LAK on r²SCAN geometries predicts that a Ga atom (bonded to 4 O; 2.77 Å from the defect) at an O vacancy (charge +2; the missing O was bonded to 1 In and 2 Ga; nearest metals In at 2.1 Å, Ga at 2.6 Å, Ga at 2.7 Å, Ga at 2.8 Å and Zn at 3.0 Å) in non-crystalline InGaZnO4 (remark: such values missed their lab check; a learned potential made the glass; includes a lasting rearrangement of the glass) has a quadrupole coupling C_Q of ⁷¹Ga of 26.7 MHz.